Computed values

diffusion of carbon along the Σ3 (112)[11̄0] symmetrical tilt grain boundary in body-centered cubic tungsten
functional: RPBE
remark: the same calculation in r2SCAN missed its lab check
E(substitutional C) − E(most stable C state there): 2.32 eV
relative energy of interstitial C, referenced to the most stable C state there: 0.00 eV

C diffusion in bulk fcc Ag
functional: DFT-PBEsol
remark: the same calculation in r2SCAN missed its lab check
E(substitutional C) − E(most stable C state there): 0.91 eV
relative energy of interstitial C, referenced to the most stable C state there: 0.00 eV